Simulation summary

1. Co2PtN in Cmcm: r2SCAN computed Eg 0.00 eV
2. Sr5Cu12MnSi6Se24 in C2: r²SCANh computed Eg 1.80 eV
3. Ag2WSe4 in I-42m: r²SCANh computed Eg 1.69 eV
4. La6Bi8O21 in C2/m: HSE06 computed Eg 3.18 eV
5. Ir3Si7 in Im-3m: HSE06 computed Eg 0.78 eV
6. Hf10Ga3Sn2C6 in P-6m2: r2SCAN computed Eg 0.00 eV
7. Ca8Ni15SiO24(O2)7(OH) in Pm: r²SCAN+U computed Eg 0.00 eV
8. Mg3Sc2Al8Te8S10 in R-3m: HSE06+D3 computed Eg 2.71 eV
9. NaPrTe2 in I41/amd: HSE06 (remark: 4f levels left out) computed Eg 1.59 eV
10. MgAl2SnN4 in Pc: HSE06 computed Eg 3.49 eV
11. MgPH in C2: HSE06 computed Eg 2.85 eV
12. Li5TlO4 in P4_2/nmc: DD-r²SCANH with spin-orbit coupling computed Eg 4.47 eV
13. BiSc3O6 in Ia-3: HSE06 computed Eg 3.08 eV
14. VRu4Ge3 in Im-3m: r2SCAN computed Eg 0.00 eV
15. Li3Cd2SbO6 in Fddd: DD-r²SCANH with spin-orbit coupling computed Eg 4.09 eV
16. LiCdInI4 in Pnma: HSE06 computed Eg 2.53 eV